Within optB86b-vdW, ZrNbO4 (zirconium niobium oxide) [R-3m] is found to have a ΔEf of -3.10 eV atom⁻¹.